We ran TASK on a missing Ga atom near the Al₂O₃/Ga-terminated GaAs(001) interface (9.0 Å into the GaAs from interface 2, the lower cation-terminated (001) face of GaAs against Al2O3, at a site bonded to 4 As) (remark: one site in one model; a metastable level in HSE06; the defect moves or rebonds away from this site; not converged with the cell's size; the same calculation in HSE06 missed its lab check) and found that its trap energy ET − EV for the +1/0 transition, with respect to the GaAs valence band is 0.92 eV and its trap energy ET − EV for the +1/-1 transition, with respect to the GaAs valence band is 0.22 eV.
We ran ωB97M-V/SMD//B3LYP-D4 with no outer waters on [Mn(CH₂N₅)₂(H₂O)₄] in water (octahedral, sextet, ligand bound by 2 ring N; ligand, in any protonation state: 5-aminotetrazolate) and found that its IAO partial charge of Mn is 1.43 e, its mean intrinsic atomic orbital charge per 5-aminotetrazolate ligand is -0.78 e, its mean net charge per inner-sphere water molecule in the intrinsic atomic orbital basis is 0.03 e, its IAO charge on the most positive H is 0.432 e and its electron spin population at the manganese centre is 4.79.
We ran GGA-PBEsol on the band of the symmetric Ti-O stretch of O bonded to three Ru and Ti (mixed with the Ru-O stretch of O bonded to three Ru and Ti; one mode per cell) at the reacting site after the step Ti(NMe2)4 → Ti(NMe2)3* + NMe2* on (2×2)-O/Ru(0001), 0.25 ML in hcp hollow sites (1.0 nm² cell) (remark: the product may have lower forms) and found that its mean bond length ⟨r⟩ of the stretching bonds is 1.974 angstrom.
When Ta_Ge in diamond-cubic germanium [Fd3̄m] (at the measured lattice, charge -1, spin 1, about Td symmetry, nucleus: Ta with 4 Ge at 2.52 Å, part of the defect and with the most spin) is calculated with PBEsol on HSE06 geometries (remark: transition-metal guests' couplings missed their lab check; the orbital term is left out, and may be large; the isotropic part lacks core polarization), the anisotropic hf constant b(¹⁸¹Ta) (defined by A∥ = a + 2b) is 0.00 MHz.
We ran r2SCAN-D4//ωB97X-D3(BJ) on the reactant complex of the gas-phase protolysis CuCl + CH3CH2OH → Cu(CH3CH2O) + HCl (singlet) (remark: not checked against measurements) and found that its H_rel (298 K, separated reactants as zero) is -142.0 kJ/mol.
We ran PBEsol on rescaled r2SCAN geometries on F trapped at a vacancy of Ir in IrSi [Pnma] (F next to 1 Si and 1 Ir) (remark: not checked against measurements) and found that its ZPE-uncorrected E_bind(F_i–vacancy) with attraction taken as positive is 2.38 eV and its energy released when the vacancy captures an interstitial F atom (positive if exothermic, with r²SCAN zero-point correction) is 2.38 eV.
When the aqueous oxidation of the Ge-Ge bond of Ge(GeH3)2(OH)-GeH3 (a cluster model of germanium) by peracetic acid with HF (3 further explicit waters, etchant at 1 mol/L, its parts already together, multistep oxidation) is calculated with PBE0-D3(BJ)/SMD//B3LYP-D4 (remark: this method missed its lab check), the Gibbs free energy of the reactant complex relative to the separated reactants at 25 °C is 7.4 kJ/mol, the Gibbs free energy of the intermediate (adduct) relative to the separated reactants at 25 °C is 25.4 kJ/mol, the ΔG(TS2) vs. separated reactants, 2 Ge–O bonds forming, Ge–Ge breaking, O–O breaking, T = 25 °C is 90.2 kJ/mol and the relative free energy of the product complex (PC) at 25 °C, with the sum of the isolated reactants set to zero is -347.7 kJ/mol.
We ran HSE on the (N_O + B_Si) complex in sinoite (disilicon dinitride oxide) (in its lowest form at each charge) (remark: the supercell may bias an open shell's anisotropy; not checked against measurements) and found that its linear strain dependence of the formation energy under in-plane biaxial tension on (001), defect charge +1, Fermi level pinned at the valence band edge is -7 meV/% and its ∂E_form/∂ε for [100] uniaxial loading with free lateral relaxation, tensile strain positive, charge +1, Fermi energy at the VBM is 12 meV/%.
When the second transition state in the aqueous cleavage of the Si-O bond of Si(OH)2F-OH by H2PO4⁻ (3 further explicit waters, etchant at 1 mol/L, associative path; at this point: Si-O breaks and H transfer) is calculated with ωB97M-V/SMD//B3LYP-D4, the Si-O Wiberg bond order (bond to the leaving group) is 0.46, the IAO partial charge of the central Si is 1.93 e and the charge of the departing O atom in the intrinsic atomic orbital basis is -0.80 e.
We ran LAK on r2SCAN geometries on an In atom (bonded to 5 O; 3.87 Å from the defect) at an O vacancy holding one H (charge -1; as H on metal; the missing O was bonded to 1 Ga and 3 Zn; nearest metals Zn at 1.7 Å, Ga at 2.1 Å, Zn at 2.5 Å, Zn at 2.8 Å and In at 2.8 Å) in amorphous In-Ga-Zn oxide (In:Ga:Zn = 2:1:2) (remark: such values missed their lab check, which had only other elements; a learned potential made the glass; it may ionize in a larger cell; metals trap two of the electrons, and in HSE06 such forms are almost never as stable as charge +1) and found that its quadrupole coupling constant C_Q of ¹¹⁵In is -126 MHz.
When the (Ga_Ge + As_Ge) complex in rutile germania [P4₂/mnm] (charge 0, atom: O with 1 As at 1.80 Å, 1 Ge at 1.92 Å and 1 Ga at 1.97 Å, 1.8 Å from the defect) is calculated with PBEsol ΔSCF on r2SCAN geometries (remark: such values missed their lab check), the EB(O 1s) − EB(O 1s, perfect crystal) is 0.04 eV.
We ran transition-state theory with Eckart tunneling on ωB97M-V//ωB97X-D3(BJ) on the gas-phase reaction MoOCl₄ + CH₃SH → MoO(CH₃S)Cl₃ + HCl (remark: this method missed its lab check on rates) and found that its high-pressure-limit log₁₀(reaction efficiency per collision) at 100 °C is -7.6, its high-pressure-limit log₁₀(reaction efficiency per collision) at 200 °C is -7.1, its high-pressure-limit log₁₀(reaction efficiency per collision) at 300 °C is -6.8 and its high-pressure-limit log₁₀(reaction efficiency per collision) at 400 °C is -6.5.
When the (V_O + Sr_Hf) complex in monoclinic hafnia (charge 0, on the O site with 3 Hf at 2.04 to 2.14 Å, atom: Sr with 7 O at 2.27 to 3.09 Å, part of the defect) is calculated with HSE06 ΔSCF on r2SCAN geometries (remark: such values missed their lab check, which had only other elements), the Sr 3d core-level binding energy shift relative to substitutional Sr on the Hf site in charge state -2 is 1.55 eV.
We ran r2SCAN ΔSCF on HSE06 geometries on an O atom (bonded to 1 H at 0.97 Å and 3 Hf at 2.27 to 2.39 Å; bonded to the added H; 2.3 Å into the amorphous HfO2 from the interface) at an O vacancy with added 2 H (charge +4; 0.3 Å into the amorphous HfO2 from the interface) in a stack of HfO₂ on SiO₂ (both amorphous) (remark: atoms' shifts narrowly missed their lab check; one small model of the interface; includes a wider rearrangement of the stack; an unsure alignment; the passivant doesn't stay bonded at the defect) and found that its ΔEB(O 1s) referenced to the average line position inside the a-HfO₂ layer without the defect is 2.88 eV.
When an O atom (bonded to 2 Ga and 1 Zn; 2.96 Å from the defect) at an O vacancy holding two H (charge +2; as one H on metal and a hydroxyl; the missing O was bonded to 2 Ga and 2 Zn; nearest metals Ga at 1.9 Å, Zn at 1.9 Å, Ga at 2.4 Å, Zn at 2.5 Å and Zn at 3.3 Å) in amorphous ternary oxide containing gallium and zinc in a mole ratio of 2 to 1 is calculated with HSE06 on r2SCAN geometries (remark: such values missed their lab check; a learned potential made the glass), the ¹⁷O quadrupolar coupling constant C_Q is -5.44 MHz.
When an N atom (bonded to H, and to 3 Rh of the surface) of intact adsorbed NH on Rh(111) (clean surface) (coverage 1.01 per nm²) is calculated with PBEsol ΔSCF on r2SCAN+rVV10 geometries, the N 1s core-level binding energy (CLBE, Fermi-level reference, aligned to one measured peak) is 397.88 eV.
We ran r²SCAN on an In atom (bonded to 5 O; to 4 O without the defect; 3.63 Å from the defect) at interstitial H (charge -1; as H on metal; nearest metals Zn at 1.7 Å, Zn at 1.7 Å, Zn at 2.5 Å, Zn at 2.7 Å and In at 3.0 Å) in amorphous In-Ga-Zn oxide (In:Ga:Zn = 2:1:3) (remark: such values missed their lab check, which had only other elements; a learned potential made the glass; usually not the lowest form at this charge; includes a lasting rearrangement of the glass) and found that its quadrupole coupling constant C_Q of ¹¹⁵In is -256 MHz and its asymmetry parameter η of the electric field gradient tensor is 0.87.
We ran PBE0-D3(BJ) on r2SCAN+rVV10 geometries on the reaction Ta-N + H2S → Ta-SH + H-N of one molecule with one Ta-N bond in vitreous Ta₃N₅ (at one 2.01 Å bond picked for a low transition state and as typical, with the attacked Ta bonded to 5 N, and the leaving N to 3 Ta at angles of 101° and 141° to the bond) (remark: a learned potential made the glass; the molecule falls apart with no barrier; the attacked bond doesn't fully break) and found that its calculated zone-centre energy gap of the cell at the product geometry is 3.06 eV.
When GaSb (F-43m) with Ge on 6.25% of the Sb sites (1.1×10²¹ cm⁻³) (periodic array of neutral dopants, at the undoped r2SCAN+rVV10 lattice, no spin-orbit coupling) is calculated with HSE06 on r2SCAN geometries (remark: not checked against measurements), the VBM shift upon doping, with host-core alignment is 0.119 eV, the Bloch character retained by the valence band edge is 99 %, the fraction of the valence band edge state on germanium is 4.0 %, the energy shift of the bottom of the conduction band on doping, with the cores of the host atoms lined up is 0.026 eV, the Bloch character retained by the conduction band edge is 99 % and the percentage contribution of germanium to the conduction band minimum (CBM) is 3.3 %.
When the reaction O-SiH(NMe2)2* + H2O → O-Si(NMe2)2(OH)* + H2 (co-reactant's ligand exchange; following O-H* + SiH(NMe2)3 → O-SiH(NMe2)2* + HNMe2; the grafted Si is bonded to one O of the surface) on hydroxylated α-cristobalite SiO₂(101) (single silanols, 4.9 OH/nm²) (1.63 nm² cell) is calculated with HSE06-D3(BJ)//r2SCAN+rVV10 with a ωB97M-V cluster correction (remark: not checked against measurements), the adsorption energy prior to reaction (negative values indicate binding) is -0.68 eV, the ΔE_rxn (separated reactants → separated products) is -1.06 eV and the ΔE (separated reactants → adsorbed products, before desorption) is -0.68 eV.
We ran LAK on r2SCAN geometries on a Ga atom (bonded to 5 O; 3.87 Å from the defect) at interstitial H (charge -1; as a hydroxyl; nearest metals Ga at 2.4 Å, Ga at 2.5 Å, Ga at 2.7 Å, Ga at 2.9 Å and Ga at 3.2 Å) in amorphous-phase Ga₂O₃ (remark: such values missed their lab check; a learned potential made the glass; metals trap two of the electrons; includes a lasting rearrangement of the glass) and found that its ⁷¹Ga quadrupole coupling C_Q (eQV_zz/h) is 16.3 MHz.
When the aqueous conversion of [In(C2H3O2)3(H2O)3] (octahedral, singlet, ligand bound by 3 carboxyl O) to [In(C2H3O2)3(H2O)] (capped trigonal prismatic, singlet, ligand bound by 6 carboxyl O) (balanced by liquid water; ligand, in any protonation state: acetate) is calculated with r2SCAN-D4/SMD//B3LYP-D4 with no outer waters (remark: not checked against measurements), the standard Gibbs free energy change at 25 °C is -6.1 kJ/mol.
We ran PBEsol on HSE06 geometries on Co_Si in zinc blende SiGe [F4̄3m] (an ordered alloy, charge 0, spin 1/2, about C3v symmetry, nucleus: Ge with 3 Si at 2.39 to 2.41 Å and 1 Co at 2.40 Å, 2.4 Å from the atom with the most spin, mean of 3 alike) (remark: another electronic state than HSE06's; may be spin-contaminated) and found that its net spin within the atom's Voronoi cell is -0.006 electrons.
When tetragonal (P42/nmc) Hf₀.₇₅Zr₀.₂₅O₂:Ga with Ga at a cation-site fraction of 12.5% and compensating V_O at an O-site fraction of 3.12% (stress-free, one quasi-random Hf21Zr7Ga4O62 cell) is calculated with r2SCAN+rVV10 (remark: this method missed its lab check; the tetragonal cell is distorted, and is tetragonal only on average), the ΔE relative to the polar Pca2_1 phase is -33.6 meV per formula unit.
We ran harmonic transition-state theory on RPBE//rev-vdW-DF2 on the reaction MoO(acac)2(OH)* → MoO2(acac)2* + H* on Mo(111) (acac: acetylacetonate) (remark: close to its periodic image, so may depend on the cell's size; the barrier may be far too high, as the path may not begin at the reactant's lowest pose) and found that its log10 of the rate constant of the forward reaction in s⁻¹ at 200 °C is 1.0, its log10 of the rate constant of the forward reaction in s⁻¹ at 300 °C is 3.2 and its log10 of the rate constant of the forward reaction in s⁻¹ at 400 °C is 4.7.
When a single W adatom on the Cu(111) surface whose outermost layer is one-quarter Ru is calculated with transition-state theory on r2SCAN+rVV10 (remark: not checked against measurements; the adatom is metastable, as it's lower once it enters or rearranges the surface; the slab's magnetism may be an artefact; the added element's arrangement is assumed; the prefactor is assumed, and may be tenfold off), the single-path rate of place exchange between adatom and surface atom at 25 °C is 0.00037 s⁻¹, the single-path rate of place exchange between adatom and surface atom at 100 °C is 0.84 s⁻¹, the single-path rate of place exchange between adatom and surface atom at 250 °C is 6200 s⁻¹ and the single-path rate of place exchange between adatom and surface atom at 400 °C is 910000 s⁻¹.
We ran HSE on the (Zr_Al + Y_Al) complex in alpha-aluminum oxide [R3̄c] (in its lowest form at each charge) (remark: its two charges lie on unlike sites or axes; not checked against measurements) and found that its ε(0/-) − Ev is 6.94 eV, its pressure dependence of the (0/-1) level above EV, d(ET − EV)/dP is 21 meV/GPa and its pressure coefficient of EC − ε(0/-1) is 30 meV/GPa.
We ran r²SCAN on an O atom (bonded to 3 In and 1 Ga; 3.15 Å from the defect) at an O vacancy with one H 2.8 Å away (charge -1; as H on metal; the missing O was bonded to 2 In and 2 Ga; the metals nearest to the vacant site are In at 1.8 Å, Ga at 1.9 Å, In at 2.2 Å, Ga at 2.5 Å and Ga at 3.6 Å) in amorphous In-Ga oxide (In:Ga = 2:1) (remark: such values missed their lab check; a learned potential made the glass; metals trap two of the electrons, and in HSE06 such forms are almost never as stable as charge +1; includes a lasting rearrangement of the glass) and found that its ¹⁷O quadrupolar coupling constant C_Q is 1.95 MHz and its asymmetry parameter η of the electric field gradient tensor is 0.47.
We ran rev-vdW-DF2//r2SCAN+rVV10 on the reaction O-H* + Zr(NEt2)4 → O-Zr(NEt2)3* + HNEt2 (first ligand exchange) on monoclinic ZrO₂(1̄11) bearing 4.5 bridging OH per nm² (hydroxylated) (1.33 nm² cell) (remark: r2SCAN+rVV10 missed its lab check on barriers; a barrierless path may exist; includes a rearrangement after desorption) and found that its overall activation energy (maximum energy increase from any state to any later state, including desorption) is 0.18 eV.
We ran r2SCAN+rVV10 on Pca2₁ HfO₂ with 12.5% Sc on cation sites, compensated by vacancies on 3.12% of O sites (clamped to the polar phase's (001) plane at 0% biaxial strain, in its own lowest orientation, one quasi-random Hf28Sc4O62 cell) and found that its mean net Bader charge of Sc is 2.12 e, its mean net Bader charge of Hf is 2.72 e and its mean net Bader charge of O is -1.37 e.
We ran optB86b-vdW on r2SCAN geometries on Pd migration by the vacancy mechanism in NbN [P-6m2] (on N's site, paired with a vacancy of N) (remark: the same calculation in r2SCAN missed its lab check; an upper bound) and found that its extrinsic diffusion activation energy (fixed vacancy concentration) is 2.36 eV.
When a regular Si-O bond near the interface of SiO2 on Si0.75Ge0.25(001) strained to Si (0.8 Å into the amorphous SiO2 from interface 1, total charge 0, reaction: Si-O + HF → Si-F + H-O) is calculated with r²SCAN (remark: one path at one site in one model; only H's modes are counted, with one too many at the saddle; not checked against measurements), the change in forward barrier height due to zero-point energy, for hydrogen is -0.063 eV, the ZPE(TS) − ZPE(initial state), D isotope is -0.044 eV, the change in reverse barrier height due to zero-point energy, H case is -0.082 eV, the change in reverse barrier height due to zero-point energy, D case is -0.058 eV, the reaction ZPE change, products minus reactants, with ¹H is 0.019 eV and the ZPE(final state) − ZPE(initial state), D isotope is 0.014 eV.